With HSE06, we obtain for an O vacancy near the interface of amorphous La2O3 on amorphous SiO2 (0.3 Å into the amorphous SiO2 from interface 1, total charge +2, reaction: H in the O vacancy + H on a nearby anion → the vacancy + H2) (remark: one path at one site in one model; the end was held apart, and is no minimum; the H2 is bound to the site; the reactants have a lower arrangement; not checked against measurements) a reaction energy (final less initial state) of 1.86 eV.
Calculations on an O atom (bonded to 4 In; 3.53 Å from the defect) at an O vacancy holding one H (charge +1; as H on metal; the missing O was bonded to 3 In; nearest metals In at 2.1 Å, In at 2.3 Å, In at 2.4 Å, Zn at 3.1 Å and In at 3.8 Å) in amorphous In-Zn-O with In:Zn = 5:1 with r2SCAN (remark: not checked against measurements; a learned potential made the glass; without the cell's charged background, about 0.2 eV higher per unit of positive charge; with the core hole its sign may differ) yield an initial-state O 1s binding-energy shift (relative to its element's mean in the defect-free film) of 0.23 eV and an initial-state O 1s binding-energy shift (relative to the same atom without the defect) of 0.20 eV.
Calculations on the band of the bend of OH bonded to two Hf (the 2nd highest in wavenumber of 3 such; one mode per cell) at the reacting site after the step N-H* + HfCl4 → N-HfCl3* + HCl on monoclinic HfO2(001) surface after amination, with 3.8 bridging NH2 per nm² and 3.8 bridging OH per nm² (lateral cell size 1.1 nm²) with rev-vdW-DF2 (remark: such values missed their lab check in r2SCAN+rVV10; the product may have lower forms) yield a harmonic wavenumber of 1213 cm-1.
Calculations on the gas-phase abstraction Ru(p-cymene)(trimethylenemethane) + CH3 → Ru(cyclo[C(CH(CH3)2)CHCHC(CH2)CHCH])(trimethylenemethane) + CH4 (cymene: p-cymene, tmm: trimethylenemethane) with ωB97M-V//ωB97X-D3(BJ) (remark: this method missed its lab check on transition metals' reaction enthalpies) yield a reaction enthalpy at 298 K of -54.0 kJ/mol, a Gibbs energy of reaction at 100 °C and 1 bar of -49.1 kJ/mol, a Gibbs energy of reaction at 200 °C and 1 bar of -47.9 kJ/mol, a Gibbs energy of reaction at 300 °C and 1 bar of -46.5 kJ/mol and a Gibbs energy of reaction at 400 °C and 1 bar of -45.2 kJ/mol.
Calculations on O3 adsorbed on a bare RuO2(110) slab (intact molecule, surface coverage 0.85 nm^-2) with r2SCAN+rVV10 (remark: this method missed its lab check; the slab's magnetism is unchecked; the slab's magnetism is probably much exaggerated; at best metastable, as a reacted form is lower in r2SCAN+rVV10) yield an adsorption energy (negative if bound) of -3.03 eV.
Calculations on an extra Cs atom in amorphous Si2N2O (charge +1, Fermi level at mid-gap, mean over cells' lowest sites) with HSE06 on r2SCAN geometries (remark: not checked against measurements; a learned potential made the glass; the guest binds to a flaw of the glass in some cells; the glass settled further in some cells) yield a solution energy (against a free Cs atom) of -1.36 eV.
Calculations on the reaction of Ga(C2H5)3 with HBr to form Ga(C2H5)2Br and C2H6 in the gas phase with ωB97X-D3(BJ) yield a reaction entropy at 298 K and 1 bar of 1.7 J/(mol K) and a zero-point contribution to the reaction enthalpy of 15.1 kJ/mol.
With RPBE ΔSCF on r2SCAN+rVV10 geometries, we obtain for a Mo atom (in Cl3Mo; bonded to 3 Cl, and to 2 Si and 2 Ti of the surface) of reacted MoCl5 (split into Cl3Mo (on Si and Ti) and 2 × Cl (on Ti)) on bare C54-phase TiSi2(001) (θ = 0.64 nm⁻²) (remark: not checked against measurements; the thin slab distorts; the surface is metastable, as it has a lower form; may be in another magnetic state; other products may be lower; about the mean of a spin-split line; less sure for a transition metal in a compound) a core-level Mo 3d5/2 binding-energy shift (relative to Mo bonded to 6 C in gaseous hexacarbonylmolybdenum, after adding the adsorbate-free surface's work function) of -3.45 eV.
Calculations on a free-standing 0.37 nm thick (10-10) film of TaSi2 (space group P6222) (5 atomic layers, both faces Si-terminated and cut 0.66 Å above the next Si layer, 300 K, current along [1-210]) with RPBE on rescaled r2SCAN geometries (remark: not checked against measurements) yield a ballistic conductance per width of 2.59 G₀/nm, a ballistic conductance per cross-sectional area of 0.540 ×10¹⁵ S/m², a ratio to the bulk's ballistic conductance per area of 1.46 and a ratio to the bulk's conductivity (at the same constant relaxation time) of 1.65.
With r2SCAN+rVV10, we obtain for a gain peak (mostly the umbrella of CH3 bonded to C) in the infrared difference spectrum (after less before, reacting groups only, field normal to the surface, 20 cm-1 line width) of the step Pt(MeCp)Me3 → Pt(MeCp)Me2* + Me* on bare Ir(111) surface (lateral cell size 1.0 nm²) (remark: such values missed their lab check in r2SCAN+rVV10; other bonds also changed, which the equation doesn't show; the product may have lower forms) a harmonic wavenumber of 1360 cm-1.
Calculations on I trapped at a vacancy of Al in Ni2Al3 (space group P-3m1) (the lowest of the inequivalent Al sites, I next to 5 Ni and 6 Al, including the vacancy's formation, I taken from HI with release of H2, removed Al referred to the pure element) with r2SCAN (remark: not checked against measurements) yield a solution energy (without zero-point energy) of 3.52 eV and a solution energy (with zero-point energy) of 3.54 eV.
Calculations on a Zn atom (bonded to 4 O; 3.53 Å from the defect) at an O vacancy holding one H (charge +1; as H on metal; the missing O was bonded to 1 In, 1 Ga and 1 Zn; nearest metals Ga at 1.8 Å, Zn at 2.3 Å, In at 2.6 Å, Ga at 3.2 Å and Zn at 3.3 Å) in amorphous In-Ga-Zn oxide (In:Ga:Zn = 1:2:1) with LAK on r2SCAN geometries (remark: such values missed their lab check; a learned potential made the glass) yield a quadrupole coupling C_Q of ⁶⁷Zn of 23.9 MHz.
Calculations on a freestanding 4.12-nm-thick (001)-oriented thin film of niobium arsenide (space group #109) (thickness: 28 atomic layers, surfaces: nonequivalent, top termination: Nb) with PBEsol on rescaled r2SCAN geometries yield a density of states at the Fermi level of 0.237 states/(eV atom).
With LAK on r2SCAN geometries, we obtain for an O atom (bonded to 2 Ga and 1 Zn; 1.61 Å from the defect) at interstitial H (charge +1; as a hydroxyl; nearest metals Ga at 2.3 Å, Zn at 2.4 Å, Zn at 2.5 Å, Ga at 2.7 Å and Ga at 2.8 Å) in amorphous Ga-Zn-O with Ga:Zn = 1:1 (remark: such values missed their lab check; a learned potential made the glass) a quadrupole coupling C_Q of ¹⁷O of 2.80 MHz.
Calculations on a Be-on-Hf substitution (BeHf) in hafnon (hafnium silicate) with r2SCAN with HSE06 band edges + a polaron self-interaction correction yield a zero phonon line (electron capture at charge -1) of 5.25 eV, a relaxation energy (electron capture at charge -1) of 1.31 eV, a mean phonon energy (electron capture at charge -1) of 81 meV, a lower bound on the Huang Rhys factor (electron capture at charge -1) of 16.3, a classical barrier to nonradiative capture (electron capture at charge -1) of 2.95 eV and an emission width at 300 K (electron capture at charge -1) of 0.80 eV.
Calculations on the reaction Ni(acac)2* → Ni(acac)* + acac* on Al/Ni-terminated NiAl(110) precovered with 11.0 H per nm² (1.64 nm² cell, acac: acetylacetonate) with r2SCAN+rVV10//rev-vdW-DF2 (remark: the same calculation in rev-vdW-DF2 missed its lab check on clean surfaces' barriers; the saddle has no imaginary mode on a rigid slab; DFT didn't follow the whole path; the saddle is mainly another motion than the bond's breaking) yield an activation barrier from the adsorbed reactant of 0.84 eV and an energy of the transition state relative to the gas-phase reactant of -1.30 eV.